DFT results

Formula	Symmetry	Case	Theory	Remark	Energy of substitution [eV]
TaNb2N3	P21/m	H substituting for N (next to 2 Nb and 4 Ta), 1 in 12	r2SCAN	-	3.60
chalcopyrite cadmium germanium arsenide	I-42d	strontium at the cadmium position, on 1 of 8 sublattice sites	r2SCAN	-	-0.65
beta-gallium selenide	-	molybdenum at the gallium position, on 1 of 16 sublattice sites	rev-vdW-DF2	doubtful	3.07
MnCo2CSn	P4/mmm	Ni substituting for Co, 1 in 12	MACE-MPA-0 (machine-learned potential)	-	0.17
CsLiMgS2	C2/m	P substituting for S (5-fold site), 1 in 12	PET-OMat-S (machine-learned potential)	-	3.10
CaYO2Cl	C2/m	bromine at the chlorine position, on 1 of 6 sublattice sites	r²SCAN+D3(BJ)-ATM	doubtful: it includes the strain energy of another functional's geometry	0.37
manganese cobalt copper nitride (MnCo2CuN)	P2/m	cadmium at the copper position, on 1 of 6 sublattice sites	SevenNet-0 (machine-learned potential)	-	-0.05
L12-ordered Fe3Pt	-	bismuth at the iron position, on 1 of 24 sublattice sites	r2SCAN	doubtful	1.47
rhombohedral nickel carbide	-	rhenium at the nickel position, on 1 of 24 sublattice sites	SevenNet-0 (machine-learned potential)	-	0.29
Au-Ag-In-Sn compound Au7AgIn6Sn2	Pmm2	zinc at the tin position (next to 2 Ag and 5 Au), on 1 of 4 sublattice sites	r2SCAN	-	-0.08
elpasolite Rb2NaAlF6	Fm-3m	V substituting for Al, 1 in 4	PBEsol	doubtful: the run may have ended in a false, metastable or unconverged electronic or spin state	3.11
La-Ru-Co compound LaRuCo2	R3m	calcium at the lanthanum position, on 1 of 8 sublattice sites	r2SCAN	doubtful: it includes the strain energy of another functional's geometry	0.64